Computed values

Compound; Space group; Case; Theory; Remark; Result
Ir6CrV; P-6m2, #187; Fe_Ir center (site 2 of 2), sublattice concentration 1/18; GGA-PBEsol; -; D(E) averaged from about 0.4 eV below to about 0.4 eV above EF 0.642 states/eV per atom
HgCd2Te3(0 1 0) surface; Imm2, #44; film thickness 13.8 Å; Stillinger-Weber (force field); -; specific surface energy 0.6 J/m²
Zr3C2Sn MAX phase; -; Mo_Zr center (3-fold site), sublattice concentration 1/18; GGA-PBEsol; -; D(E) averaged from about 0.4 eV below to about 0.4 eV above EF 0.339 states/eV per atom
Zn6TiZr5(0 1 0) surface; Cmmm, #65; film thickness 20.7 Å; HSE12; -; D(E) averaged from about 0.2 eV below to about 0.2 eV above EF 0.264 states/eV per atom
Sc3BPb; R-3m, #166; Mg_Pb center, sublattice concentration 1/7; HSE06; doubtful: the moment doesn't fit the electron count, so bands are partly filled on this k-mesh; "calculated gap between the highest occupied and lowest unoccupied levels 0.000 eV; total spin magnetic moment of the cell 1 Bohr magnetons; largest local spin magnetic moment μ_spin 0.032 Bohr magnetons"
InAu8; C2/m, #12; -; r²SCAN; -; mean atomic volume 18 A^3/atom
TiHf2N2; C2/m, #12; -; GGA-PBEsol; -; mean atomic volume 13 A^3/atom
AlInS3; -; Cl_S center (site 1 of 3) in a sheet, sublattice concentration 1/24; r²SCAN; doubtful; vacuum work function 4.4 eV
Co4Sb4TeS3; P1, #1; -; MACE-MPA-0 (machine-learned potential); -; compression modulus 103 GPa
Nb3B2; P4/mbm, #127; Pb_Nb center (12-fold site), 16.7% Pb-doped; AM05; -; D(E) averaged from about 0.4 eV below to about 0.4 eV above EF 0.479 states/eV per atom
Ni2CoRu; P-6m2, #187; -; GGA-PBEsol; -; "D(E) averaged from about 0.2 eV below to about 0.2 eV above EF 1.323 states/eV per atom; average vF 2.554 10⁵ m/s; electron spin polarization in an energy window around EF -36.41 %; largest local spin magnetic moment μ_spin 1.779 Bohr magnetons"
YRh3B2; P6/mmm; Cl substituting for B, 1 in 12; r²SCAN; -; substitution energy E_sub 1.7 eV